Calculated properties

Compound & Symmetry & Case & Functional & Remark & Result \\
\hline
FeSe & P4/nmm & sheet, 1 layer & MACE-MPA-0 (machine-learned potential) & doubtful: it includes the strain energy of another functional's geometry & E_form -0.23 eV atom⁻¹ \\
orthorhombic Ti2PbBaO6 & Pmm2 & - & PBE & - & calculated max. energy gap near EF 2.041 eV; calculated electronic gap between occupied and empty levels 2.041 eV \\